Simulation summary

We ran PBEsol+U on NiPbC₂O₆ (R3̄m) and found that its net magnetization is 0.2 μB per atom. We ran r²SCAN on TiNi (P31m) (uniaxial strain ∥ [0001]: +2%) and found that its net magnetization is 0.2 μB per atom. We ran GGA-PBEsol on NiPd₂Co₅ (R3m) and found that its net magnetization is 1.2 μB per atom. When Na2OsCl6 (R-3) (-1.5% biaxial strain in the (0001) plane, other dimensions held) is calculated with r²SCAN+rVV10, the net magnetization is 0.2 μB per atom.